Simulation summary

crystal & symmetry & case & method & remark & result \\
\hline
aqueous reaction of the HF2⁻ ion with Hf(OH)3-NHHf(OH)3 (a model cluster for the oxidised surface of hafnium nitride) that breaks the Hf–N bond & - & 3 extra explicit H2O, [etchant] = 1 M, incoming ligand coordinates to the metal first & ωB97M-V/C-PCM//B3LYP-D4 & this method missed its lab check; includes the metal's uptake of water; the metal may hold too few waters; forms with a further bridge, which can be much lower, were left out & Gibbs energy of the reactant complex relative to the separated reactants (25 °C) -176.1 kJ/mol; Gibbs energy of the first transition state relative to the separated reactants (Hf-F forms, 25 °C) -169.2 kJ/mol; Gibbs energy of the intermediate relative to the separated reactants (with the bond whole and a new group other than water on the metal, 25 °C) -246.1 kJ/mol; Gibbs energy of the second transition state relative to the separated reactants (Hf-N breaks, 25 °C) -197.2 kJ/mol; Gibbs energy of the product complex relative to the separated reactants (25 °C) -302.0 kJ/mol \\
B2 rhodium aluminide & Pm-3m & grain-boundary-free, perfectly rough surfaces (p = 0), orientationally averaged & PBEsol + a Boltzmann size-effect model & not checked against measurements; its bulk resistivity comes from a calculation that missed its lab check & thin-film resistivity at 295 K (5 nm thick) 19.5 μΩ cm; thin-film resistivity at 295 K (10 nm thick) 12.8 μΩ cm; thin-film resistivity at 295 K (20 nm thick) 8.97 μΩ cm; thin-film resistivity at 295 K (50 nm thick) 6.28 μΩ cm \\
TiO2(101) (anatase, clean surface) & - & ordered monolayer of the carboxylic acid C11H5F17O2 (R-COOH → RCOO* + H*, R = 1H,1H,2H,2H-perfluorodecyl, H* on a surface anion), areal density 2.58 nm⁻², 1-molecule supercell & rev-vdW-DF2 & not checked against measurements & reaction energy per molecule (from the uncoated surface and the gas, negative if favourable) -1.99 eV; reaction energy per area (from the uncoated surface and the gas, negative if favourable) -5.1 eV/nm² \\
cubic boron monoarsenide & - & hydrogen replacing arsenic & DFT (r2SCAN) & - & unpaired electrons (charge +1) 1; unpaired electrons (charge -1) 1; local moment on the H atom (charge -1, in its PAW sphere) 0.00 μB \\